Calculated properties

| Formula | Symmetry | Case | Method | Remark | Result |
|---|---|---|---|---|---|
| ordered TiSi0.5Ge0.5 | C2/m | - | DFT (PBEsol) | - | average DOS within approximately ±0.2 eV of the Fermi level 0.523 states/eV per atom |
| MnZnTiO4 (manganese zinc titanium oxide) | Imma | +1.5% uniaxial strain along [001], other dimensions held | DFT-LDA | - | calculated band gap E_g 0.0 eV |
| Li2HOI | Pnma | - | DFT (PBEsol) | without LO-TO splitting | highest-frequency Γ mode without LO–TO splitting 3499 cm⁻¹ |
| Ca3BN3 | P4/mmm | - | DFT-LDA | - | calculated band gap E_g 0.5 eV |